Computed values

[DFT-HSE06] ZrTeS4, Br substituting for S (next to 2 Te and 1 Zr) in a sheet, 1 in 48 (remark: doubtful: the cells may differ in a second way, such as a distortion that only some of them made, so their differences needn't come from the stated change): EA = 4.59 eV
[DFT-HSE06] ordered MoS0.5SeTe0.5, Br on the S site (BrS) in a sheet, 25% Br substitution (remark: doubtful): EA = 3.68 eV
[rVV10] Li2PtBr6 (P-31m), sheet, 2 layers: EA = 5.41 eV
[DFT-HSE06] CsNaHgTe2 (I-4m2), (100) surface, 4.8 Å film: EA = 2.66 eV
[DFT (LDA)] zirconium tin oxide (ZrSnO4) (C2/c, No. 15), (010)-oriented surface, 10.6 Å thick layer: EA = 4.97 eV
[DFT-PBEsol] tin mercury sulfide (SnHgS2) (R-3m, No. 166), (11-20)-oriented surface, 5.4 Å thick layer: EA = 4.55 eV
[HLE16] SrAuP (P213), (110) surface, 9.3 Å film: EA = 1.96 eV
[DFT-PBEsol] Rb2TeO2F4 (C2/m), (110) surface, 15.6 Å film: EA = 2.71 eV
[DFT (LDA)] ordered PbSe0.5Te0.5 (C2/m, No. 12), (010)-oriented surface, 11.1 Å thick layer: EA = 4.60 eV
[DFT (LDA)] TiS2I2, sheet: EA = 5.29 eV
[HSE12] potassium cadmium zinc arsenide (KCd2Zn2As3) (R-3m, No. 166), (11-20)-oriented surface, 4.2 Å thick layer: EA = 2.51 eV
[r2SCAN+rVV10] CaSn2Te3 (P-3m1), (10-10) surface, 15.4 Å film: EA = 4.03 eV
[optB88-vdW] Sr2CuP2O8 (C2/m, No. 12), (001)-oriented surface, 6.3 Å thick layer (remark: not the ground state): EA = 4.99 eV
[r2SCAN+rVV10] LaNiO6I (P312), (11-20) surface, 7.8 Å film: EA = 5.10 eV
[DFT-PBEsol] ordered MgSn0.5Si0.5P2 (I-4, No. 82), (100)-oriented surface, 11.6 Å thick layer: EA = 3.91 eV
[DFT-PBEsol] yttrium bismuth oxide (YBiO3) (R-3, No. 148), (0001)-oriented surface, 9.8 Å thick layer: EA = 3.59 eV